Simulation summary

| Crystal | Symmetry | Method | Polycrystalline shear modulus in the Voigt-Reuss-Hill approximation [GPa] | E_Hill [GPa] | Maximum zone-centre phonon frequency ω_max of the modelled cell [cm^-1] | Formation energy referenced to the I-4m2 phases of In2GaPSb2 and Al2GaPSb2 [meV per atom] | Poisson's ratio (Voigt–Reuss–Hill average) | Hardness (Vickers, empirical estimate) [GPa] |
|---|---|---|---|---|---|---|---|---|
| orthorhombic GaInAlPSb2 | C2221 | PBEsol | 30.45 | 77.53 | 376.9 | -3.020 | 0.273 | 4.598 |